Ba2Pt, (11-20) film, about 9 Å thick, with Co for the outermost Pt by DFT (PBEsol) → average nearest-neighbor distance 2.671 angstrom, vertical height h between the lowest and highest atoms 6.194 angstrom, nearest-neighbour distance from a substitution site to the rest of the slab 2.442 angstrom